DFT results

We ran r2SCAN+rVV10 on cubic cobalt aluminide (110) on hexagonal lanthanum(0001) and found that its interfacial work of separation is 2.84 J m⁻², its shortest interatomic distance across the interface is 2.61 angstrom and its work function of CoAl minus that of La is 1.65 eV. When the cubic zinc diselenide (100)/hexagonal boron nitride (0001) heterointerface is calculated with r2SCAN+rVV10 with HSE06 band edges, the VBO (ZnSe₂ relative to BN) is 1.48 eV and the CBO (ZnSe₂ relative to BN) is -2.38 eV. We ran r2SCAN+rVV10 with HSE06 band edges on the cubic calcium telluride (100)/tetragonal cadmium tin arsenide (110) heterointerface and found that its VBO (CaTe relative to CdSnAs₂) is -0.456 eV and its CBO (CaTe relative to CdSnAs₂) is 1.38 eV. We ran r2SCAN+rVV10 on Pm-3m CsAu(100) on Pnma MoO3(100) and found that its interfacial work of separation is 0.682 J m⁻², its shortest interatomic distance across the interface is 2.89 angstrom and its dipole-induced potential shift at the interface is -5.34 eV. We ran r2SCAN+rVV10 on rhombohedral yttrium oxyfluoride (0001) on tetragonal Sr₂ZnN₂(001) and found that its interfacial work of separation is 0.391 J m⁻², its shortest interatomic distance across the interface is 2.61 angstrom and its dipole-induced potential shift at the interface is 0.148 eV. We ran r2SCAN+rVV10 on body-centered tetragonal indium(001) on tetragonal Nb₃Si(100) and found that its interfacial work of separation is 2.55 J m⁻², its shortest interatomic distance across the interface is 2.65 angstrom and its work function of In minus that of Nb₃Si is 0.451 eV. When orthorhombic Ag₂BaSnS₄(010) on cubic gallium arsenide (111)A, lattice match 2 is calculated with r2SCAN+rVV10, the interfacial work of separation is 0.986 J m⁻², the shortest interatomic distance across the interface is 2.24 angstrom and the dipole-induced potential shift at the interface is 0.0735 eV. When Cu₃Au(111)/thortveitite-type yttrium disilicate (111) is calculated with r2SCAN+rVV10 (remark: this method failed a lab check: a work of adhesion's change between two substrates), the interfacial work of separation is 0.840 J m⁻², the adhesion work (no more than twice the surface energy of the metal) is 0.839 J m⁻² and the contact angle is 119 degrees. We ran r2SCAN+rVV10 on perovskite lanthanum lutetium oxide (100) on cubic lanthanum oxide (110) and found that its interfacial work of separation is 1.65 J m⁻², its shortest interatomic distance across the interface is 2.17 angstrom and its dipole-induced potential shift at the interface is 1.18 eV. When Pb(111) on YVO4(110) (zircon structure) is calculated with r2SCAN+rVV10 with HSE06 band edges, the n-type Schottky barrier is 0.333 eV. We ran r2SCAN on a (150)-oriented Si1 Y2 Zn5 surface (space group Cmcm, #63) and found that its work function Φ is 4.02 eV. When fcc aluminum(110) on monoclinic ScAl₃N₄(010) [wurtzite (11-20)], lattice match 2 is calculated with r2SCAN+rVV10, the shortest interatomic distance across the interface is 1.87 angstrom and the dipole-induced potential shift at the interface is 1.53 eV. When C2/c Cu6Sn5(110) on I-4 Zr3Te(100) is calculated with r2SCAN+rVV10, the interfacial work of separation is 2.36 J m⁻², the shortest interatomic distance across the interface is 2.61 angstrom and the work function of Cu₆Sn₅ minus that of Zr₃Te is 1.19 eV. We ran r2SCAN+rVV10 on Fm-3m Al(111) on P6/mmm MgB2(0001), fit 2 and found that its interfacial work of separation is 3.24 J m⁻², its shortest interatomic distance across the interface is 2.09 angstrom and its work function of Al minus that of MgB₂ is -1.66 eV. When Ca₃Ba/amorphous hafnium oxide is calculated with r2SCAN (remark: a learned potential made the glass), the work function Φ of the detached electrode is 2.66 eV. We ran HSE06 with spin–orbit coupling on In0.25Ga0.75Sb/InP0.3125Sb0.6875 on In0.75Al0.25Sb(001) (remark: a layer has next to no gap) and found that its VBO (In₀.₂₅Ga₀.₇₅Sb relative to InP₀.₃₁₂₅Sb₀.₆₈₇₅) is 0.216 eV, its calculated energy gap of In₀.₂₅Ga₀.₇₅Sb is -0.139 eV and its calculated energy gap of InP₀.₃₁₂₅Sb₀.₆₈₇₅ is 0.00325 eV.